Computed values

Q: What does r2SCAN give for an O atom (bonded to 2 In, 1 Ga and 1 Zn; to 2 In and 1 Ga without the defect; 2.79 Å from the defect) at an O vacancy with one H 3.0 Å away (charge -1; as H on metal; the missing O was bonded to 1 In, 1 Ga and 1 Zn; the metals nearest to the vacant site are Zn at 1.6 Å, In at 2.0 Å, Ga at 2.5 Å, Zn at 3.1 Å and Zn at 3.5 Å) in InGaZnO4 quenched into the amorphous state at 270 K ps⁻¹ (remark: not checked against measurements; a learned potential made the glass; it may ionize in a larger cell; metals trap two of the electrons, and in HSE06 such forms are almost never as stable as charge +1; includes a lasting rearrangement of the glass; without the cell's charged background, about 0.2 eV higher per unit of positive charge; with the core hole its sign may differ)?
A: The initial-state ΔBE(O 1s) vs. the O mean in the defect-free film is -0.10 eV and the O 1s binding energy shift without final-state effects, relative to the same atom in the absence of the defect is 0.23 eV.

Q: What does r2SCAN give for an O atom (bonded to 2 In and 1 Zn; to 2 In and 2 Zn without the defect; 3.21 Å from the defect) at an O vacancy holding two H (charge +2; as one H on metal and a hydroxyl; the missing O was bonded to 2 In and 1 Zn; nearest metals Zn at 1.8 Å, In at 2.2 Å, In at 2.5 Å, In at 3.4 Å and In at 3.4 Å) in amorphous In-Zn oxide (In:Zn = 5:1) (remark: not checked against measurements; a learned potential made the glass; without the cell's charged background, about 0.2 eV higher per unit of positive charge; with the core hole its sign may differ)?
A: The initial-state ΔBE(O 1s) vs. the O mean in the defect-free film is 0.13 eV and the O 1s binding energy shift without final-state effects, relative to the same atom in the absence of the defect is 0.45 eV.